DFT results

hydrogen interstitial defect in amorphous In-Si-Zn oxide of metal composition In:Si:Zn = 3:1:2 (Fermi level at the conduction band edge, relative to ½H₂) was studied in HISS (remark: a learned potential made the glass; not checked against measurements; some of its traps are shallow in r2SCAN, and may ionise in a larger cell), where its standard deviation of the defect formation energy across sites (q = -1) equals 0.46 eV.

Within r2SCAN, H interstitial in amorphous In-Ta-O (In:Ta = 5:1) (Fermi level at the conduction band edge, relative to ½H₂) (remark: a learned potential made the glass; not checked against measurements; single trapped electrons weren't searched, and may be lower in hybrids; some of its traps are shallow in r2SCAN, and may ionise in a larger cell) is found to have a standard deviation of the defect formation energy across sites (q = -1) of 0.52 eV.

missing oxygen atom in amorphous Sn-Zn oxide with an Sn-to-Zn atomic ratio of 1:1 (Fermi level at the conduction band edge, relative to ½O₂) was studied in r2SCAN (remark: a learned potential made the glass; not checked against measurements), where its standard deviation of the defect formation energy across sites (q = +2) equals 0.69 eV.

Within HSE06, N_O in amorphous In-Zn oxide (In:Zn = 1:2) (E_F = E_C, with ½N₂ and ½O₂ as reference states) (remark: a learned potential made the glass; not checked against measurements, and a related check on crystals missed) is found to have a standard deviation of the defect formation energy across sites (q = +1) of 0.43 eV.

Within r2SCAN, H interstitial in amorphous Ga-Sn-O (Ga:Sn = 1:1) (Fermi level at the conduction band edge, relative to ½H₂) (remark: a learned potential made the glass; not checked against measurements) is found to have a standard deviation of the defect formation energy across sites (q = +1) of 0.17 eV and a formation energy standard deviation across sites (charge -1, -1 state restricted to the hydride) of 0.36 eV.

interstitial Cl in amorphous InGaZnO4 of low density (4.75 g/cm³) (Fermi level at the conduction band minimum, against ½Cl2) was studied in DD-PBE0 (remark: a learned potential made the glass; not checked against measurements), where its standard deviation of the defect formation energy across sites (q = -1) equals 0.28 eV.

Cl interstitial in amorphous In-Zn-O (In:Zn = 1:5) (Fermi level at the conduction band edge, relative to ½Cl₂) was studied in DD-PBE0 (remark: a learned potential made the glass; not checked against measurements), where its standard deviation of the defect formation energy across sites (q = -1) equals 0.38 eV.

Within r2SCAN, interstitial H in amorphous In-Sn-Zn oxide (In:Sn:Zn = 3:1:2) (Fermi level at the conduction band minimum, against ½H2) (remark: a learned potential made the glass; not checked against measurements) is found to have a standard deviation of the defect formation energy across sites (q = +1) of 0.17 eV and a formation energy standard deviation across sites (charge -1, -1 state restricted to the hydride) of 0.21 eV.

Within r2SCAN, interstitial O in amorphous In-Ga-Zn oxide (In:Ga:Zn = 3:1:1) (Fermi level at the conduction band minimum, against ½O2) (remark: a learned potential made the glass; not checked against measurements, and a related check on crystals missed) is found to have a standard deviation of the defect formation energy across sites (q = 0) of 0.24 eV.

Within HISS, substitutional hydrogen on an oxygen site, H_O, in amorphous indium tungsten zinc oxide (In:W:Zn = 3:1:2) (E_F = E_C, with ½O₂ and ½H₂ as reference states) (remark: a learned potential made the glass; not checked against measurements; single trapped electrons weren't searched, and may be lower in hybrids) is found to have a standard deviation of the defect formation energy across sites (q = +1) of 0.26 eV.

Within HISS, an O vacancy in amorphous In-Si oxide (In:Si = 5:1) (Fermi level at the conduction band minimum, against ½O2) (remark: a learned potential made the glass; not checked against measurements; some of its traps are shallow in r2SCAN, and may ionise in a larger cell) is found to have a standard deviation of the defect formation energy across sites (q = 0) of 0.69 eV.

F_O in amorphous Ga-Zn oxide (Ga:Zn = 1:1) (E_F = E_C, with ½F₂ and ½O₂ as reference states) was studied in r2SCAN (remark: a learned potential made the glass; not checked against measurements), where its standard deviation of the defect formation energy across sites (q = +1) equals 0.30 eV.